With r2SCAN+rVV10, we obtain for a short-circuited TiB₂(0001)/GaN(0001)/TiB₂(0001) capacitor with a wurtzite film and B-terminated electrodes (8 cation layers thick, AlB₂-type TiB₂ strained to match the film, abrupt interfaces, single domain) (remark: not checked against measurements) a mean out-of-plane polar shift between the cation and anion sublattices in the bulk of 0.64 Å.
Calculations on a wurtzite-phase AlN(0001) layer between two platinum (110) contacts held at the same potential (8 cation layers thick, fcc Pt strained to match the film, abrupt interfaces, single domain) with r2SCAN+rVV10 (remark: not checked against measurements) yield a mean out-of-plane polar shift between the cation and anion sublattices in the bulk of 0.59 Å.
With r2SCAN+rVV10, we obtain for a shorted capacitor of tetragonal (P4mm) PbTiO3 (001) between V(001) electrodes (17 cation planes thick, ending in TiO2, bcc V strained to fit the film, abrupt single-domain model) (remark: not checked against measurements) a mean out-of-plane polar shift between the cation and anion sublattices in the bulk of 0.41 Å.
Calculations on a wurtzite-phase Al₀.₆₇Sc₀.₃₃N(0001) layer between two molybdenum (110) contacts held at the same potential (8 cation planes thick, ordered alloy with zigzag chains of the rarer cation, bcc Mo strained to fit the film, abrupt single-domain model, with 1 N added for each outermost cation at its top interface, polarized away from the top interface) with r2SCAN+rVV10 (remark: not checked against measurements) yield a mean out-of-plane polar shift between the cation and anion sublattices in the bulk of 0.50 Å.
Calculations on a short-circuited MoN(0001)/AlN(0001)/MoN(0001) capacitor with a wurtzite film and N-terminated electrodes (8 cation layers thick, NiAs-type MoN strained to match the film, abrupt interfaces, single domain) with r2SCAN+rVV10 (remark: not checked against measurements) yield a mean out-of-plane polar shift between the cation and anion sublattices in the bulk of 0.59 Å.
With r2SCAN+rVV10, we obtain for a shorted capacitor of polar (Pca21) Hf0.5Zr0.5O2 (001) between Hf(0001) electrodes (8 cation planes thick, ordered alloy, hcp Hf strained to fit the film, abrupt single-domain model, polarization counted from cubic fluorite) (remark: not checked against measurements) a mean out-of-plane polar shift between the cation and anion sublattices in the bulk of 0.29 Å.
With r2SCAN+rVV10, we obtain for a ferroelectric Pca2_1 ZrO₂(111) film sandwiched between Ti(0001) electrodes under short-circuit conditions (6 cation planes thick, hcp Ti strained to fit the film, single domain, polarization counted from cubic fluorite) (remark: not checked against measurements) a mean out-of-plane polar shift between the cation and anion sublattices in the bulk of 0.17 Å.
Calculations on a polar orthorhombic Hf₀.₅Zr₀.₅O₂(001) thin film (space group Pca2_1) with silicon-terminated CoSi₂(001) top and bottom electrodes shorted together (ordered-alloy film of 6 cation layers, fluorite-structure CoSi₂ strained to the film lattice, monodomain with sharp interfaces, polarization relative to the cubic fluorite phase) with r2SCAN+rVV10 (remark: not checked against measurements) yield a mean out-of-plane polar shift between the cation and anion sublattices in the bulk of 0.29 Å.
Calculations on a short-circuited MIM structure (insulator: wurtzite AlN(0001), electrodes: TiN(110)) (8 cation layers, mismatch taken up by straining the rock-salt TiN, abrupt interfaces, no domain walls) with r2SCAN+rVV10 (remark: not checked against measurements) yield a mean out-of-plane polar shift between the cation and anion sublattices in the bulk of 0.59 Å.
Calculations on a shorted capacitor of wurtzite Al0.75Sc0.25N (0001) between N-ended ZrN(111) electrodes (8 cation planes thick, ordered alloy with zigzag chains of the rarer cation, rock-salt ZrN strained to fit the film, single domain) with r2SCAN+rVV10 (remark: not checked against measurements) yield a mean out-of-plane polar shift between the cation and anion sublattices in the bulk of 0.55 Å.
Calculations on a shorted capacitor of wurtzite AlN (0001) between Mo(111) electrodes (8 cation planes thick, bcc Mo strained to fit the film, abrupt single-domain model) with r2SCAN+rVV10 (remark: not checked against measurements) yield a mean out-of-plane polar shift between the cation and anion sublattices in the bulk of 0.59 Å.